Computed values

- C2H8N10O4 [No. 14]: r2SCAN+rVV10 nearest-neighbour bond length d(H–O) 1.01 Å, nearest-neighbour bond length d(H–N) 1.03 Å, smallest nitrogen–nitrogen separation d_min 1.31 Å, nearest-neighbour bond length d(O–N) 1.31 Å, nearest-neighbour bond length d(C–N) 1.33 Å
- Ba10Cu5O17 [No. 2]: r²SCAN magnetization M 0.00 Bohr magnetons per atom
- TaNi6Ga [P4/mmm]: r²SCAN C11 326 GPa, C12 171 GPa, C13 176 GPa, C33 306 GPa, C44 141 GPa, C66 137 GPa
- C16H13ClOS [No. 9]: r2SCAN+rVV10 compression modulus 12 GPa